Simulation summary

formula; space group; method; remark; enthalpy of mixing ΔH_mix from the P4/mmm end members Y₂AsBr₃ and In₂AsBr₃ [meV/atom]
YIn₃As₂Br₆; Fmmm; WC; doubtful: the cell and its end members may not have kept one structure; 3.759
YInAsBr₃; Pmmm; MACE-MPA-0 (machine-learned potential); -; -5.708